r2SCAN ΔSCF on r2SCAN+rVV10 geometries gives a surface O atom (bonded to Si; accepting an H bond from N, accepting an H bond from O; 0.4 Å below the adsorbate-free surface's top heavy atom) beside reacted SiMe3(NEt2) (turned into C7H20NSi (with H from the slab, with no bond to the surface)) on amorphous SiO2 with 4.1 OH per nm² (coverage 0.69 per nm²) (remark: its lab check passed, but had no case like this; one small patch, and a learned potential made the glass; the surface is metastable, as it has a lower form; other products may be lower) an E_B(O 1s) (adsorbate-free surface E_vac = 0, calibrated to one experimental line) of 535.85 eV, an O 1s core-level shift with respect to the substrate line of -2.35 eV, an initial-state contribution to the substrate-referenced oxygen 1s binding-energy shift of -1.86 eV and an O 1s XPS shift due to final-state effects, measured from the substrate's own peak of -0.49 eV.